Computed values

| Compound | Case | Functional | Remark | Core-level F 1s binding energy (from the vacuum level of the adsorbate-free surface, calibrated to one measured line) [eV] |
|---|---|---|---|---|
| am-HfO₂ with a surface F concentration of 6.7 at./nm² | F atom (bonded to Hf of the surface) of intact adsorbed ClF3, coverage 0.84 × 10¹⁴ cm⁻² | HSE06 ΔSCF on r2SCAN+rVV10 geometries | its lab check passed, but had no case like this; one small patch, and a learned potential made the glass; the surface is metastable, as it has a lower form; partly dissociated, with a bond stretched by over 18%; at best metastable, as a reacted form is lower | 689.54 |